When In₄S₃Te₃ (P1) is calculated with r2SCANh (remark: doubtful: it includes the strain energy of another functional's geometry), the energy of mixing from In2S3 and In2Te3 in the Imm2 structure is 22.25 meV/atom.